Calculated properties

La2Rh3PtSi4 (No. 115) / r2SCAN meta-GGA / ρλ product along the least favorable axis: 55.0 ×10⁻¹⁶ Ω m²
Y2Zn2Se (No. 166) / r2SCAN meta-GGA / ħω_p (intraband, unscreened): 3.98 eV / minimum unscreened plasma energy over polarizations: 3.39 eV / lowest plasmon energy: 14.45 eV / localised surface plasmon Q factor (−ε_1/ε_2) for 633 nm light: 0.30 / solar absorptivity of the opaque material: 48 % / luminous transmittance of a 10 nm thick film: 50 %
K6SnI8 (No. 225) / r2SCAN+rVV10 / compression modulus: 12 GPa
Ir2ZrIn (I4/mmm) / r2SCAN meta-GGA / ρλ product along the least favorable axis: 74.7 ×10⁻¹⁶ Ω m²